ZnIn₄As₄S (space group R3m, no. 160) (lattice parameters set to ZnGa₄As₄S values) was studied in HSE, where its calculated band gap equals 1.05 eV.